First-principles data

Task: estimate the HSE06 result for interstitial H in monoclinic ZrO2 (space group P21/c) (charge +1).
Answer: stretching force constant between H and O (the 4th nearest O) -0.6 eV/Å²